| compound | system | method | remark | optical permittivity perpendicular to c | optical permittivity along c |
|---|---|---|---|---|---|
| ZnO (wurtzite), Na content 8.33% and Sc content 8.33% of cation sites | stress-free, one quasi-random Zn40Na4Sc4O48 cell | PBEsol | the same calculation in r2SCAN+rVV10 missed its lab check | 4.70 | 4.76 |
| ZnO (wurtzite), Li content 16.7% and Ga content 16.7% of cation sites | stress-free, one quasi-random Zn32Li8Ga8O48 cell | r2SCAN | the same calculation in r2SCAN+rVV10 missed its lab check | 3.96 | 4.05 |
| GaN (wurtzite), Be content 25% and Zr content 25% of cation sites | stress-free, one quasi-random Ga24Be12Zr12N48 cell | r2SCAN+rVV10 | this method missed its lab check | 6.14 | 6.27 |
| aluminum-doped wurtzite ZnO (4.17% of the cation sites) with 2.08% compensating cation vacancies | stress-free, one quasi-random Zn45Al2O48 cell | LDA | the same calculation in r2SCAN+rVV10 missed its lab check | 4.82 | 4.86 |
| scandium-doped wurtzite Zn0.67Mg0.33O (8.33% of the cation sites) with 4.17% compensating cation vacancies | stress-free, one quasi-random Zn26Mg16Sc4O48 cell | r2SCAN+rVV10 | this method missed its lab check | 3.57 | 3.66 |
| yttrium-doped wurtzite ZnO (12.5% of the cation sites) with 6.25% compensating cation vacancies | stress-free, one quasi-random Zn39Y6O48 cell | HSE06 | the same calculation in r2SCAN+rVV10 missed its lab check | 3.66 | 3.73 |